First-principles data

tetragonal ordered CuIn0.5Ga0.5S2 [#121] was studied in r²SCAN with spin–orbit coupling (remark: The undoped crystal's own electrons and holes change the coefficient by 10 μV/K or more up to 10¹⁸ per cm³ at 600 K and up to 10¹⁹ at 900 K, and the second set's often at heavier doping and lower temperature too. Those values, of which some even have their sign reversed, hang on the gap, and on giving electrons and holes the same relaxation time. r2SCAN usually makes a gap too narrow. HSE06 gives these bands a gap of 1.42 eV), where its undoped conductivity over relaxation time (300 K) equals 2.4e-05 ×10¹⁸ per Ω m s, its undoped conductivity over relaxation time (600 K) equals 0.019 ×10¹⁸ per Ω m s and its undoped conductivity over relaxation time (900 K) equals 0.23 ×10¹⁸ per Ω m s.
BiMgO3 [Pnma] was studied in HSE06 with spin–orbit coupling, where its undoped conductivity over relaxation time (300 K) equals 40 ×10¹⁸ per Ω m s, its undoped conductivity over relaxation time (600 K) equals 56 ×10¹⁸ per Ω m s and its undoped conductivity over relaxation time (900 K) equals 66 ×10¹⁸ per Ω m s.
orthorhombic TiPtSi [#62] was studied in r²SCAN with spin–orbit coupling (remark: The undoped crystal's own electrons and holes change the coefficient by 10 μV/K or more up to 10²¹ per cm³ at 300 K, up to 10²¹ at 600 K and up to 10²¹ at 900 K, and the second set's often at heavier doping and lower temperature too. Those values hang on the overlap, and on giving electrons and holes the same relaxation time. HSE06 gives these bands no gap), where its undoped conductivity over relaxation time (c, 300 K) equals 20 ×10¹⁸ per Ω m s, its undoped conductivity over relaxation time (c, 600 K) equals 26 ×10¹⁸ per Ω m s and its undoped conductivity over relaxation time (c, 900 K) equals 32 ×10¹⁸ per Ω m s.
Within r²SCAN with spin–orbit coupling, tetragonal ordered Ge0.25Si0.75 [#115] (remark: The undoped crystal's own electrons and holes change the coefficient by 10 μV/K or more up to 10¹⁸ per cm³ at 600 K and up to 10¹⁹ at 900 K, and the second set's often at heavier doping and lower temperature too. Those values hang on the gap, and on giving electrons and holes the same relaxation time. r2SCAN usually makes a gap too narrow. HSE06 gives these bands a gap of 0.89 eV) is found to have a undoped conductivity over relaxation time (a, 300 K) of 4.1e-05 ×10¹⁸ per Ω m s, a undoped conductivity over relaxation time (a, 600 K) of 0.024 ×10¹⁸ per Ω m s, a undoped conductivity over relaxation time (a, 900 K) of 0.30 ×10¹⁸ per Ω m s, a undoped conductivity over relaxation time (c, 300 K) of 6.1e-05 ×10¹⁸ per Ω m s, a undoped conductivity over relaxation time (c, 600 K) of 0.033 ×10¹⁸ per Ω m s and a undoped conductivity over relaxation time (c, 900 K) of 0.38 ×10¹⁸ per Ω m s.
Within r²SCAN with spin–orbit coupling, hexagonal LuPdAs [#189] (remark: The undoped crystal's own electrons and holes change the coefficient by 10 μV/K or more up to 10²⁰ per cm³ at 300 K, up to 10²¹ at 600 K and up to 10²¹ at 900 K, and the second set's often at heavier doping and lower temperature too. Those values, of which some even have their sign reversed, hang on the overlap, and on giving electrons and holes the same relaxation time. r2SCAN can close a real gap. HSE06 gives these bands no gap) is found to have a undoped conductivity over relaxation time (a, 300 K) of 25 ×10¹⁸ per Ω m s, a undoped conductivity over relaxation time (a, 600 K) of 27 ×10¹⁸ per Ω m s, a undoped conductivity over relaxation time (a, 900 K) of 29 ×10¹⁸ per Ω m s, a undoped conductivity over relaxation time (c, 300 K) of 64 ×10¹⁸ per Ω m s, a undoped conductivity over relaxation time (c, 600 K) of 72 ×10¹⁸ per Ω m s and a undoped conductivity over relaxation time (c, 900 K) of 84 ×10¹⁸ per Ω m s.
Within HSE06 with spin–orbit coupling, B1 lead telluride is found to have a undoped conductivity over relaxation time (300 K) of 0.046 ×10¹⁸ per Ω m s, a undoped conductivity over relaxation time (600 K) of 0.92 ×10¹⁸ per Ω m s and a undoped conductivity over relaxation time (900 K) of 3.7 ×10¹⁸ per Ω m s.
Within r²SCAN with spin–orbit coupling, Cu2CdSiTeS3 [Cm] (remark: The undoped crystal's own electrons and holes change the coefficient by 10 μV/K or more up to 10¹⁸ per cm³ at 900 K, and the second set's often at heavier doping and lower temperature too. Those values hang on the gap, and on giving electrons and holes the same relaxation time. r2SCAN usually makes a gap too narrow. HSE06 gives these bands a gap of 1.70 eV) is found to have a undoped conductivity over relaxation time (600 K) of 0.00035 ×10¹⁸ per Ω m s and a undoped conductivity over relaxation time (900 K) of 0.017 ×10¹⁸ per Ω m s.
Within r²SCAN with spin–orbit coupling, monoclinic ordered Hf0.5Ti0.5Se2 [#10] (remark: The undoped crystal's own electrons and holes change the coefficient by 10 μV/K or more up to 10¹⁹ per cm³ at 300 K, up to 10²⁰ at 600 K and up to 10²⁰ at 900 K, and the second set's often at heavier doping and lower temperature too. Those values hang on the overlap, and on giving electrons and holes the same relaxation time. r2SCAN can close a real gap. HSE06 gives these bands a gap of 0.27 eV) is found to have a undoped conductivity over relaxation time (best conducting, 300 K) of 7.0 ×10¹⁸ per Ω m s, a undoped conductivity over relaxation time (best conducting, 600 K) of 14 ×10¹⁸ per Ω m s, a undoped conductivity over relaxation time (best conducting, 900 K) of 23 ×10¹⁸ per Ω m s, a undoped conductivity over relaxation time (second, 300 K) of 6.1 ×10¹⁸ per Ω m s, a undoped conductivity over relaxation time (second, 600 K) of 12 ×10¹⁸ per Ω m s and a undoped conductivity over relaxation time (second, 900 K) of 20 ×10¹⁸ per Ω m s.
monoclinic YCuMgTe3 [#11] was studied in r²SCAN with spin–orbit coupling (remark: The undoped crystal's own electrons and holes change the coefficient by 10 μV/K or more up to 10¹⁸ per cm³ at 600 K and up to 10¹⁹ at 900 K, and the second set's often at heavier doping and lower temperature too. Those values hang on the gap, and on giving electrons and holes the same relaxation time. r2SCAN usually makes a gap too narrow. HSE06 gives these bands a gap of 0.88 eV), where its undoped conductivity over relaxation time (300 K) equals 6.6e-05 ×10¹⁸ per Ω m s, its undoped conductivity over relaxation time (600 K) equals 0.028 ×10¹⁸ per Ω m s and its undoped conductivity over relaxation time (900 K) equals 0.26 ×10¹⁸ per Ω m s.
Within r²SCAN with spin–orbit coupling, hexagonal KMo3Se3 [#176] (remark: The undoped crystal's own electrons and holes change the coefficient by 10 μV/K or more up to 10²⁰ per cm³ at 300 K, up to 10²⁰ at 600 K and up to 10²⁰ at 900 K, and the second set's often at heavier doping and lower temperature too. Those values, of which some even have their sign reversed, hang on the overlap, and on giving electrons and holes the same relaxation time. r2SCAN can close a real gap. HSE06 gives these bands no gap) is found to have a undoped conductivity over relaxation time (a, 300 K) of 0.038 ×10¹⁸ per Ω m s, a undoped conductivity over relaxation time (a, 600 K) of 0.044 ×10¹⁸ per Ω m s, a undoped conductivity over relaxation time (a, 900 K) of 0.076 ×10¹⁸ per Ω m s, a undoped conductivity over relaxation time (c, 300 K) of 170 ×10¹⁸ per Ω m s, a undoped conductivity over relaxation time (c, 600 K) of 200 ×10¹⁸ per Ω m s and a undoped conductivity over relaxation time (c, 900 K) of 200 ×10¹⁸ per Ω m s.
Within r²SCAN with spin–orbit coupling, Pb3O4 [P42/mbc] is found to have a undoped conductivity over relaxation time (a, 900 K) of 0.00089 ×10¹⁸ per Ω m s and a undoped conductivity over relaxation time (c, 900 K) of 0.00090 ×10¹⁸ per Ω m s.
Bi2MgTe4 [R-3m] was studied in HSE06 with spin–orbit coupling, where its undoped conductivity over relaxation time (300 K) equals 0.0016 ×10¹⁸ per Ω m s, its undoped conductivity over relaxation time (600 K) equals 0.11 ×10¹⁸ per Ω m s and its undoped conductivity over relaxation time (900 K) equals 0.56 ×10¹⁸ per Ω m s.